Compound, Case, Theory, Remark, Result
amorphous In-Ga-Zn oxide (In:Ga:Zn = 5:1:6), hydroxyl's O at interstitial H (charge +1), r²SCAN ΔSCF, "a learned potential made the glass; without the cell's charged background, about 0.2 eV higher per unit of positive charge; some sites aren't minima in HSE06; some sites include a lasting rearrangement of the glass", "O 1s core-level shift (CLS) averaged over 30 sites and referenced to the mean O binding energy in the defect-free film 1.56 eV; lowest O 1s core-level shift among 30 sites, relative to the mean O 1s binding energy of the defect-free film 0.79 eV; highest O 1s core-level shift among 30 sites, relative to the mean O 1s binding energy of the defect-free film 2.09 eV; O 1s core-level shift (CLS) from the mean O 1s binding energy of the defect-free film, averaged over the 11 sites with 2 In and 1 Zn nearest neighbours 1.51 eV; O 1s BE shift vs. the defect-free film's O mean (average of the 7 sites with 3 In as bonded neighbors) 1.57 eV; O 1s core-level shift (CLS) from the mean O 1s binding energy of the defect-free film, averaged over the 8 sites with 1 In and 2 Zn nearest neighbours 1.57 eV"
"amorphous multicomponent oxide with In, Ga and Zn cations in a mole ratio of 2:3:1", "O atom (of a hydroxyl; neighbours Zn at 1.99 Å (which has 5 O), In at 2.12 Å (5 O); H at 0.984 Å; 0.98 Å from the defect) at interstitial H (charge -1; as a hydroxyl; nearest metals Zn at 2.4 Å, Ga at 2.6 Å, In at 2.7 Å, In at 2.8 Å and Ga at 3.0 Å)", LAK ΔSCF on r²SCAN geometries, "a learned potential made the glass; it may ionize in a larger cell; metals trap two of the electrons, and in HSE06 such forms are almost never as stable as charge +1; without the cell's charged background, about 0.2 eV higher per unit of positive charge", XPS chemical shift ΔE_b of the O 1s level relative to its mean in the defect-free film 0.80 eV
W(110) with half a monolayer of O adsorbed at three-fold hollows in a (2×1) pattern, "O atom (in C5MoO5; bonded to C; one of 5 alike) of reacted Mo(CO)6 (split into C5MoO5 (on O) and CO (on W)), at a coverage of 0.88/nm²", RPBE ΔSCF on r²SCAN+rVV10 geometries, not checked against measurements; other products may be lower, "core-level shift (CLS) of O 1s, after addition of the surface's pre-adsorption work function, with respect to O bound to C in the free hexacarbonylmolybdenum(0) molecule -2.25 eV"
bare monoclinic HfO2(001), "O atom (bonded to Ru) of intact adsorbed RuO4, coverage 0.95 per nm²", PBEsol ΔSCF on r²SCAN+rVV10 geometries, "not checked against measurements; the surface is metastable, as it has a lower form; a bond of the surface opens; less sure, as electrons probably drifted into a level that the hole pulls down", chemical shift ΔE_b of the oxygen 1s binding energy relative to oxygen bonded to ruthenium in RuO₄ vapour -1.61 eV